Compound & Space group & System & Method & Remark & Result \\
\hline
monoclinic PbGeSi$_{6}$C$_{6}$Sn$_{2}$ & Pm, no. 6 & - & DFT (r2SCAN) & - & DOS within ~0.4 eV of E$_{F}$ 0.140 states/eV per atom \\
orthorhombic BaCaNb$_{2}$O$_{6}$ & Amm2, no. 38 & neutral interstitial O ($\mathrm{O_{i}}$), supercell of 30 atoms & r²SCAN+rVV10 & - & DOS within ~0.4 eV of E$_{F}$ 0.211 states/eV per atom \\
ε-Fe2N-type W$_{2}$C & - & substitutional N impurity at the C site ($\mathrm{N_{C}}$) (site 1 of 2), site fraction 1/9 & SCAN & - & DOS within ~0.4 eV of E$_{F}$ 0.555 states/eV per atom \\
Al3Ni & Pm-3m & - & DFT (PBEsol) & doubtful & DOS within ~0.4 eV of E$_{F}$ 0.472 states/eV per atom \\
orthorhombic W$_{2}$MoVS$_{8}$ & Pmm2, no. 25 & - & LAK & - & DOS within ~0.4 eV of E$_{F}$ 0.223 states/eV per atom \\
monoclinic CsSrGa$_{4}$H$_{4}$ & P2/m, no. 10 & - & AM05 & - & DOS within ~0.4 eV of E$_{F}$ 0.177 states/eV per atom \\
cubic LaBi$_{3}$ & Pm-3m, no. 221 & - & DFT (r2SCAN) & doubtful & DOS within ~0.4 eV of E$_{F}$ 0.518 states/eV per atom \\
orthorhombic Hf$_{2}$Ti$_{2}$VN$_{5}$ & Imm2, no. 44 & - & DFT (PBEsol) & - & DOS within ~0.4 eV of E$_{F}$ 0.501 states/eV per atom; electron spin polarization in an energy window around E$_{F}$ 5.89 % \\